First-principles data

CsGaS₂-mC16; r2SCAN+rVV10; density: 3.67 g/cm³; energy above competing phases: 26 meV/atom; cohesive energy: 3.75 eV/atom
orthorhombic U₈TiMo₂Ru (Pmmm, #47); LDA; shear modulus: 112 GPa; Young's modulus: 283 GPa
hexagonal Ba₄Zn₃Ga₅ (P-6m2, #187); r2SCAN, with independent particles; film's extinction coefficient k at 193 nm: 1.80; film's refractive index n at 193 nm: 0.90; thickness for an optical density of 3 at 193 nm: 63 nm
triclinic Cd₂ZnAlSi₂As₅Se (P1, #1); HSEsol; net moment: 0.0 μB/atom
monoclinic Cs₅ScWO₄(BO₃)₂ (P2₁, #4); r²SCAN; volume: 21 Å³/atom
Sc5N4 (R-3m); r²SCAN; resistivity at 300 K of a square wire 8 nm wide in r2SCAN, with any correction for spin-orbit coupling: 51.9 μΩ cm; Drude lifetime of the electrons at 300 K in r2SCAN, with any correction for spin-orbit coupling: 21.7 fs; phonon-limited resistivity at 77 K by Ziman's formula in r2SCAN, with any correction for spin-orbit coupling: 1.64 μΩ cm; plasma energy in r2SCAN, with any correction for spin-orbit coupling: 2.47 eV; rise of the phonon-limited resistivity with temperature at 300 K: 0.480 % per K; ratio of the highest to the lowest resistivity by direction in r2SCAN, with any correction for spin-orbit coupling: 5.38
tetragonal CuCd₂AlTe₄ (I-4, #82); HSE; calculated band gap: 1.8 eV
Li7MgTe2 (R3m); r2SCAN+rVV10, for the best-conducting or the mean polarisation (remark: above a zero of ε1 at 2.15 eV that is too damped to count); energy of the lowest plasmon for the best-conducting or the mean polarisation: 12.54 eV
tetragonal ZnGa₂GeP₄ (I-42m, #121), temperature: 300, grain: 20; Boltzmann equation in r2SCAN; mean lattice thermal conductivity at 300 K by the Boltzmann equation in r2SCAN: 56.23 W/(m K); lattice thermal conductivity in its worst direction at 300 K by the Boltzmann equation in r2SCAN: 55.77 W/(m K); ratio of the best direction's lattice thermal conductivity to the worst's at 300 K by the Boltzmann equation in r2SCAN: 1.02; mean width of the phonons, as a share of their frequency, at 300 K by the Boltzmann equation in r2SCAN: 0.63 %; share of the lattice thermal conductivity that is tunnelling between modes at 300 K by the Boltzmann equation in r2SCAN: 0.32 %; mean lattice thermal conductivity in r2SCAN at 300 K in grains of 20 nm: 5.5 W/(m K)
trigonal SrCa₃Ga₂Si₆ (P3m1, #156); r²SCAN; volume: 22 Å³/atom
monoclinic Zr₅Mo (C2/m, #12); r²SCAN; density: 7.03 g/cm³; energy above competing phases: 61 meV/atom; cohesive energy: 5.64 eV/atom; states at Fermi level: 1.06 per eV per atom
rhombohedral Ba₁₁Zr₅Sb₆O₃₃ (R3m, #160); r²SCAN; energy of formation: -2.8 eV/atom
(100)-oriented orthorhombic K₃Cu₅Se₅ surface (C222₁, #20); r2SCAN+rVV10; surface energy: 0.3 J/m2
Al2Zr3O6(BO3)2 (R-3); HSE; calculated least direct gap: 5.03 eV; calculated band gap with spin-orbit coupling: 4.79 eV
gamma-silver iodide, element: Ag; r2SCAN+rVV10; lowest frequency by r2SCAN with dispersion forces among the optical phonons at the zone's centre and the waves that double the cell: 13 cm⁻¹
rhombohedral niobium diboride (R-3m, #166); r²SCAN; density: 6.42 g/cm³; energy above competing phases: 73 meV/atom; cohesive energy: 6.95 eV/atom; states at Fermi level: 0.11 per eV per atom; vs experimental value: NbB2 (P6/mmm): cohesive energy = 480.3 kcal/mol (derived from formation enthalpy at 298 K); NbB2 (ε, hexagonal, P6/mmm): density = 7 g/cm³ (theoretical density)